α-quartz SiO2 (P3221), interstitial Si, net spin 0 μB at charge +2 and 1 μB at charge +1, in a metastable form at charge +2 | r2SCAN (remark: one vibration describes it poorly; the carrier changes its orbital on the way; such barriers missed their lab check, and real ones can be far lower) | Marcus activation energy for electron capture by the defect in charge state +2 0.25 eV | classical hole-capture energy barrier from the crossing of the configuration-coordinate curves, initial charge +1 0.08 eV | Marcus-theory energy barrier to hole capture, initial charge +1 0.02 eV
amorphous Ga-Zn-O with Ga:Zn = 1:1, O atom (bonded to 1 Ga and 2 Zn; 3.01 Å from the defect) at interstitial H (charge -1; as a hydroxyl; nearest metals Ga at 2.3 Å, Zn at 2.5 Å, Zn at 2.8 Å, Zn at 2.9 Å and Zn at 3.0 Å) | r2SCAN (remark: not checked against measurements; a learned potential made the glass; metals trap two of the electrons, and in HSE06 such forms are almost never as stable as charge +1; includes a lasting rearrangement of the glass; without the cell's charged background, about 0.2 eV higher per unit of positive charge; with the core hole its sign may differ) | O 1s XPS binding energy shift (initial-state approximation) referenced to the mean of all O sites in the defect-free film -0.59 eV | initial-state O 1s core-level binding energy shift relative to the same atom in the defect-free structure 0.01 eV
an isolated pair of neutral Rh and Pt atoms, lowest electronic state found, relative to the separate atoms | scalar-relativistic CCSD(T) (remark: not checked against measurements) | potential energy of interaction with the atoms 0.4 Å apart 7901.9 eV | potential energy of interaction with the atoms 1 Å apart 254.6 eV
amorphous InGaZnO4 with a low mass density of 4.75 g cm⁻³, O atom (bonded to 2 Ga and 1 Zn; 3.03 Å from the defect) at interstitial H (charge -1; as H on metal; nearest metals In at 1.7 Å, Ga at 2.8 Å, Ga at 3.5 Å and Zn at 3.7 Å) | HSE06 on r²SCAN geometries (remark: such values missed their lab check; a learned potential made the glass; usually not the lowest form at this charge) | ¹⁷O C_Q 6.10 MHz
an isolated pair of neutral Br and Os atoms, lowest electronic state found, relative to the separate atoms | scalar-relativistic MP2 (remark: not checked against measurements; lacks spin-orbit coupling, which matters here) | potential energy of interaction with the atoms 1.8 Å apart 1.628 eV | potential energy of interaction with the atoms 2 Å apart -1.803 eV | potential energy of interaction with the atoms 2.2 Å apart -2.776 eV
Si-Ge oxidation reaction of SiH2(OH)-GeH3 (a molecular model of SiGe) with aqueous peroxyacetic acid, 3 further explicit waters, etchant at 1 mol/L, multistep oxidation | B3LYP-D4/C-PCM (remark: this method missed its lab check; ωB97M-V's barriers for Ge and SiGe are far above those from measured etch rates) | rise in G at 25 °C evaluated between the same two points as the ωB97M-V barrier 63.6 kJ mol⁻¹
cubic Dy2O3 (Ia-3), Ca substitutional on Dy (Ca_{Dy}), on the 8a site with 6 O neighbours at a mean 2.28 Å | DD-RSH-CAM (remark: a lower state may be missing; the host's gap may be too wide; this method missed its lab check; 4f levels left out) | ε(0/-1) − E_v 1.73 eV | E_c − ε(0/-1) 5.00 eV
aqueous conversion of [Ba(C2H3O2)(H2O)7]⁺ (distorted dodecahedral, singlet, ligand bound by 1 carboxyl O) to [Ba(C2H3O2)(H2O)8]⁺ (capped square antiprismatic, singlet, ligand bound by 1 carboxyl O), balanced by liquid water; ligand, in any protonation state: acetate | r²SCAN-D4/SMD//B3LYP-D4 with no outer waters (remark: not checked against measurements) | standard Gibbs energy change at 25 °C 7.7 kJ mol⁻¹
clean TiN(100) slab, Cl atom (bonded to Si, and to Ti of the surface; Cl-Si 2.12 Å, Cl-surface Ti 2.77 Å) of intact adsorbed Si(nPr)Cl3, coverage 0.86 per nm² | r²SCAN+rVV10 (remark: at best metastable, as a reacted form is lower; a bond of the surface opens) | height z (z = 0 at the top heavy atom of the adsorbate-free surface) 2.7 Å
Ru_Mo with an adjacent S vacancy in freestanding single-layer 2H-MoS2 | rev-vdW-DF2 (remark: a lower bound, as the guest's own compounds aren't counted; not checked against measurements) | formation energy of the neutral defect (Mo-rich, Ru from hcp Ru) 2.89 eV | formation energy of the neutral defect (S-rich, Ru from hcp Ru) 1.55 eV
single gas-phase pair of neutral Na and In atoms, lowest electronic state found, relative to the separate atoms | scalar-relativistic LDA (remark: not checked against measurements) | potential energy of interaction with the atoms 1.8 Å apart 3.951 eV | potential energy of interaction with the atoms 2 Å apart 1.716 eV | potential energy of interaction with the atoms 2.2 Å apart 0.480 eV | potential energy of interaction with the atoms 2.4 Å apart -0.194 eV | potential energy of interaction with the atoms 2.6 Å apart -0.684 eV
monoclinic HfO2 (P21/c), In on Hf's site next to a vacancy of O, on the O site with 3 Hf neighbours at a mean 2.08 Å, net spin 0 μB at charge -1 and 1 μB at charge -2 | HISS (remark: the host also self-traps holes; such values missed their lab check) | PL band width W(0 K) for hole capture by the -2 state 0.50 eV
one N atom replacing one O atom in amorphous In-Ga oxide (In:Ga atomic ratio 2:1), at an O site originally bonded to In at 2.12 Å, In at 2.15 Å, In at 2.24 Å, In at 2.26 Å | HISS (remark: a learned potential made the glass; not checked against measurements, and a related check on crystals missed; one site in one model) | O vacancy filling energy relative to ½N2 (q = 0 empty, q = -1 filled, E_F at the CBM, negative if exothermic) -0.62 eV | O vacancy filling energy relative to ½N2 (q = +2 empty, q = -1 filled, E_F at the CBM, negative if exothermic) -0.92 eV
amorphous Ga-Zn-O with Ga:Zn = 1:5, Zn atom (neighbours O at 1.91, 1.95 and 2.01 Å; H at 1.66 Å; nearest metal Ga at 2.76 Å; 1.5 Å from the defect) at an O vacancy holding one H (charge +1; as H on metal; the missing O was bonded to 1 Ga and 3 Zn; nearest metals Zn at 1.5 Å, Zn at 2.1 Å, Zn at 2.1 Å, Ga at 2.4 Å and Zn at 3.4 Å) | r2SCAN (remark: such values missed their lab check; a learned potential made the glass) | ⁶⁷Zn quadrupolar coupling constant C_Q 15.9 MHz | asymmetry parameter η of the electric field gradient tensor 0.80
Si3Ge (P-4m2) with In on 12.5% of the Ge sites (1.5×10²¹ cm⁻³), ordered alloy, periodic array of neutral dopants, at the undoped r2SCAN lattice, no spin-orbit coupling | HSE06 on r²SCAN geometries (remark: this method missed its lab check; the mass is rough, as the band is strongly mixed) | optical (conductivity) effective mass of holes 0.375 m_e | unscreened plasma frequency 2.35 eV
m-ZrO2(-111) hydroxylated with 4.5 bridging OH nm⁻², tetrakis(dimethylamido)hafnium adsorbed on a full inhibitor layer of butanal (bound by butanal + H* → C4H9O*; 3.0 per nm²), less one molecule per cell,, 1.33 nm² cell | ωB97M-V//r²SCAN+rVV10 (remark: not checked against measurements) | molecular adsorption energy, E(surface + molecule) − E(surface) − E(molecule) -2.50 eV
Lu5Si3 (P63/mcm), r2SCAN structure | r²SCAN + spin-orbit coupling | G/A (ballistic) across (0001) 0.220 ×10¹⁵ S/m² | G/A (ballistic) across (10-10) 0.187 ×10¹⁵ S/m² | G/A (ballistic) across (11-20) 0.187 ×10¹⁵ S/m² | G/A (ballistic) across (10-11) 0.210 ×10¹⁵ S/m²
TaSi2 (P6222), stacking fault on (0001), with a shift of 1/6[2-1-10] | PBEsol on r²SCAN geometries (remark: the same calculation in r2SCAN missed its lab check) | fault energy per unit area 347 mJ/m²
dissociative attachment (e + GeO → Ge⁻ + O, gas phase) | ωB97M-V//ωB97X-D3(BJ) (remark: not checked against measurements) | thermodynamic energy threshold E_thr at 0 K 5.47 eV
P substituting for Cu at the (211) twin boundary in θ-CuAl2, 1.36 solute atoms per nm² | PBEsol (remark: not checked against measurements; may include another fault beside the boundary) | segregation energy at the most favourable site relative to the corresponding bulk CuAl2 site, negative if bound -0.20 eV
CH2C/Mo(110) | RPBE//rev-vdW-DF2 (remark: the same calculation in rev-vdW-DF2 missed its lab check; some starts fell apart, so it may be short-lived) | energy of formation from CH4(g) and H2(g) 2.01 eV
Sn adatom on a free-standing 1H-WS2 monolayer with a nearest-neighbour S divacancy in the top layer, at the transition state for passing through | r²SCAN+rVV10 | out-of-plane position relative to the sheet center plane -2.12 Å | QTAIM charge of Sn 1.03 e | m_Hirshfeld(Sn) 0.10 μB | total magnetic moment 0 μB | distance of closest approach between Sn and S atoms 2.35 Å | distance of closest approach between Sn and W atoms 2.71 Å
CrB-type SrSi, r2SCAN structure, axes c < a < b | PBEsol | average carrier speed at the Fermi level 4.55 ×10⁵ m/s
Sn on B's site beside a vacancy of N in free-standing monolayer h-BN | r²SCAN+rVV10 + spin-orbit coupling (remark: such values missed their lab check) | ε(+1/0) − E_v -0.07 eV | charge-state transition energy E(+1/0) on the absolute vacuum scale -6.11 eV | ε(0/-1) − E_v 4.05 eV | charge-state transition energy E(0/-1) on the absolute vacuum scale -1.99 eV